Simulation summary

[DFT (r2SCAN)] a-InGaZnO₄ cooled at a rate of 270 × 10¹² K/s, Zn atom (neighbours O at 1.92, 1.97 and 1.98 Å; nearest metal Zn at 2.82 Å; 2.09 Å from the defect) at an O vacancy (charge +1; the missing O was bonded to 1 In, 1 Ga and 2 Zn; nearest metals Ga at 1.6 Å, Zn at 2.1 Å, In at 2.3 Å, Zn at 2.7 Å and Ga at 3.4 Å) (remark: a learned potential made the glass; the structure isn't a minimum in HSE06; this form is never the stable one in HSE06): s-orbital spin population in the atom's PAW sphere = 0.023 electrons, atomic p spin population (PAW sphere) = 0.034 electrons, d contribution to the atomic spin moment inside the PAW sphere = 0.010 electrons
[HSE06-D3(BJ)//r2SCAN+rVV10] clean monoclinic HfO₂(1̄11) surface, ligand transfer O* + NbF5 → O-NbF4* + F*, which hands F to a top Hf atom (originally bonded to 6 O), 1.31 nm² cell (remark: not checked against measurements; a higher saddle may lie on the way): activation barrier relative to the adsorbed state = 0.46 eV, saddle-point energy relative to the separated reactants = -3.04 eV, barrier height for the reverse reaction = 0.39 eV
[r2SCAN+rVV10//rev-vdW-DF2] Ir(EtCp)(chd) adsorbed on Ir(211) precovered with 7.7 O per nm², 1.82 nm² cell, chd: 1,3-cyclohexadiene (remark: the same calculation in rev-vdW-DF2 missed its lab check on clean surfaces): surface binding energy of the adsorbate, Eb (negative if bound) = -2.31 eV
[PBE0-D3(BJ)//ωB97X-D3(BJ)] gas-phase ion-pair formation e⁻ + Te(NH2)(NEtMe) → Te(NH2)⁻ + NEtMe⁺ (rearranged) + e⁻ (remark: not checked against measurements): thermochemical threshold at 0 K = 5.51 eV
[DFT (r2SCAN)] a Si dangling bond (backed by three Si) with added F near the interface of Al2O3 on Si(001), 0.9 Å into the Si from interface 1, the upper (001) face of Si against Al2O3 (remark: one site in one model; the site was built around H, so may be tight; a lower structure may be missing; the passivant also bonds to other atoms; not checked against measurements): dissociation energy for release of a free F atom, defect charge q = 0 in both initial and final states = 5.41 eV, fluorine binding energy referenced to the free atom for a Fermi level at the silicon valence band edge (positive when bound) = 5.41 eV, energy required to remove F as a free atom with EF at the center of the Si bandgap = 5.41 eV, F detachment energy to a free atom (electron chemical potential at the Si conduction band bottom, positive if bound) = 5.03 eV
[LAK] Ta (space group Im3̄m) (remark: not checked against measurements): ballistic conductance per unit area across the (001) plane = 1.69 ×10¹⁵ S/m², ballistic conductance per unit area across the (110) plane = 1.63 ×10¹⁵ S/m², ballistic conductance per unit area across the (111) plane = 1.63 ×10¹⁵ S/m², ⟨G/A⟩ in the ballistic limit, averaged over all plane normals = 1.65 ×10¹⁵ S/m²
[HISS] model 3 of the SiO₂/Si(001) interface, Si dangling bond (backed by three Si, a centre of the Pb family) with added Cl near the interface, 0.9 Å into the Si from interface 1 (remark: one site in one model; shallow levels aren't counted; a lower structure may be missing): single stable charge state over the full range of EF in the Si gap = 0.00 e
[DFT (r2SCAN)] Ru_i in a-SiN:H ([H] = 20 at.%), charge +4, Fermi level at mid-gap, mean over cells' lowest sites (remark: not checked against measurements; the glass is a bond-switching model; charge or spin leaves the guest in some cells; an electronic state is unsure): solution energy relative to bulk Ru = 9.90 eV, solution energy relative to an isolated Ru atom = 3.63 eV
[HSE06-D3(BJ)//r2SCAN+rVV10] hydroxylated (101) surface of α-cristobalite SiO₂, 4.9 OH nm⁻², all single silanols, reaction O-AlMe2* + N2H4 → O-AlMe(NHNH2)* + CH4 (co-reactant's ligand exchange; following O-H* + AlMe3 → O-AlMe2* + CH4; the grafted Al is bonded to one O and one OH of the surface), 1.63 nm² cell (remark: not checked against measurements): pre-reaction adsorption energy, negative when bound = -1.15 eV, reaction energy from separated reactants to separated products, best site found = -1.39 eV, reaction energy ΔE, separated reactants → adsorbed products (before desorption) = -0.68 eV
[HSE06 on r2SCAN geometries] amorphous In-Ga-Zn-O (In:Ga:Zn = 2:1:1), Zn atom (bonded to 4 O; 3.15 Å from the defect) at an O vacancy holding two H (charge 0; as two H on metals; the missing O was bonded to 4 In; nearest metals In at 1.9 Å, In at 2.4 Å, In at 2.6 Å, In at 3.5 Å and In at 3.6 Å) (remark: such values missed their lab check; a learned potential made the glass; includes a lasting rearrangement of the glass): ⁶⁷Zn NMR quadrupolar coupling parameter C_Q = 23.4 MHz
[RPBE at r2SCAN's lattice] ZrHfO₄ (space group Pc), C–C defect pair (C_{O}–C_{O}), polar orthorhombic phase, Hf and Zr in alternate (001) planes, charge -2, at a 4-fold site of O and a 3-fold site of O, C1 symmetry, local vibrational mode: the highest of 2, mainly a stretch of C-C (remark: its lab check passed, but had no case like this): mode frequency (harmonic) = 1009 cm⁻¹
[r2SCAN+SOC + Boltzmann transport with a constant relaxation time] PbTa3S6 (space group P63/mcm), r2SCAN structure (remark: the same calculation in r2SCAN missed its lab check on Hall coefficients for a constant mean free path; so anisotropic that a polycrystal's value can lie far from the mean): low-field Hall coefficient R0 for H ∥ a at T = 295 K = 11.1 ×10⁻¹⁰ m³/C, weak-field ordinary Hall constant at 295 K for a c-axis field (positive if hole-like) = 14.9 ×10⁻¹⁰ m³/C, orientationally averaged weak-field ordinary Hall coefficient at 295 K = 12.4 ×10⁻¹⁰ m³/C
[DFT (r2SCAN)] alpha-Ga2O3 (space group R-3c), Br on O's site: closest bromine–gallium distance, charge state +1 = 2.27 Å, Br displacement from the ideal lattice site, charge state +1 = 0.17 Å
[DFT (r2SCAN)] amorphous In-Ga-Zn oxide (In:Ga:Zn = 1:1:2), Zn atom (neighbours O at 1.87, 1.95, 2.02 and 2.11 Å; nearest metal Ga at 2.76 Å; 4.25 Å from the defect) at an O vacancy (charge +1; the missing O was bonded to 2 In and 1 Ga; nearest metals In at 2.1 Å, Ga at 2.5 Å, In at 2.6 Å, Zn at 3.1 Å and In at 4.0 Å) (remark: not checked against measurements; a learned potential made the glass; the isotropic part lacks core polarization; this form is never the stable one in HSE06): isotropic part of the ⁶⁷Zn hyperfine interaction = 33.6 MHz, smallest-magnitude principal component of the zinc-67 hyperfine interaction = 32.3 MHz, principal value of A(⁶⁷Zn) with the second-largest magnitude = 32.7 MHz, ⁶⁷Zn hyperfine principal value (largest in magnitude) = 35.7 MHz
[scalar-relativistic r2SCAN] free pair of neutral hydrogen and silicon atoms, lowest electronic state found, positive if the Si end is positive: dipole moment μ at an interatomic distance of 0.05 Å = 0.00 D, dipole moment μ at an interatomic distance of 0.07 Å = 0.02 D, dipole moment μ at an interatomic distance of 0.1 Å = 0.03 D, dipole moment μ at an interatomic distance of 0.125 Å = 0.02 D, dipole moment μ at an interatomic distance of 0.15 Å = 0.00 D, dipole moment μ at an interatomic distance of 0.2 Å = -0.01 D
[RPBE-D3//r2SCAN+rVV10] SiH₄ on pristine rutile-type GeO₂(110), coverage 0.93 per nm², reacted: split into SiH3 (on O) and H (on Ge), 1 Si-H bond opened (remark: not checked against measurements; depends on the slab's thickness; other products may be lower): reactive chemisorption energy, gas-phase reference (negative = exothermic) = -1.54 eV